rhombohedral MgBiLiCl6 (space group R3, no. 146), gap: HSE06, wavelength: 589, thickness: 500; r2SCAN+rVV10 with independent particles and HSE06's gap, at long wavelengths; independent-particle refractive index in the long-wavelength limit: 1.93; Δn(ω→0) in the IPA: 0.081